Compound, Symmetry, Functional, Remark, Hf₆GaSb₂–Zr₆GaSb₂ mixing energy (P6̄2m endmembers as reference) [meV/atom]
Hf2Zr4GaSb2, Amm2, rSCAN, doubtful: it includes the strain energy of another functional's geometry, -31.81